AgSn in R-3m | DFT-PBEsol | mean atomic volume 21.1 Å^3/atom
MoSe2, nanosheet | rev-vdW-DF2 | ΔHf -0.61 eV/atom
GaS, nanosheet | DFT-PBE | calculated energy band gap 2.55 eV
monoclinic Cd2Hg2Zn2Se3S3 in Pc, periodic 2/2 multilayer | Stillinger-Weber (force field) | mean atomic volume 24.6 Å^3/atom
tetragonal RbLiS in P4/nmm | DFT-PBEsol | CBM effective mass 0.31 m0
HfSe2, nanosheet, 2L, θ = 180°, Se atop Se | HSE06+D3(BJ)-ATM | valence band maximum below the vacuum level 5.99 eV
PtS2, nanosheet, 2L, θ = 180°, S atop S | PBE+D3(BJ) | a 3.536 Å | mean NN distance 2.389 Å | distance between the outermost atomic planes 8.490 Å | center-to-center interlayer distance 6.008 Å
trigonal LiCdB2 in P-3m1, periodic 2/2 multilayer | DFT-PBE | density of states within about 0.4 eV of the Fermi energy 0.178 states/eV per atom
Zr2HfTaGe4 in Pmmm, 1 + 1 superlattice | DFT-PBE | mean atomic volume 18.6 Å^3/atom
Y2PtAuZn2 in P4mm, 1 + 1 superlattice | PET-OMAD-S (machine-learned potential) | ΔHf -0.66 eV/atom
tetragonal Ba2SnGeO6 in P4/mmm, periodic 1/1 multilayer | MACE-MPA-0 (machine-learned potential) | incompressibility 136 GPa
hexagonal Ta3CN2 in P-6m2 | DFT (LDA) | density of states within about 0.4 eV of the Fermi energy 0.366 states/eV per atom
rhombohedral B2NAs in R3m | DFT-PBE | density of states within about 0.4 eV of the Fermi energy 0.049 states/eV per atom
tetragonal MgLaScO4 in I4mm, periodic 1/1 multilayer | DFT-r2SCAN | mean atomic volume 12.3 Å^3/atom
TaNbAsP in Imm2 | DFT-r2SCAN (remark: doubtful: it includes the strain energy of another functional's geometry) | ΔHf -0.88 eV/atom
ZrS2, nanosheet | HSEsol | valence band maximum below the vacuum level 6.98 eV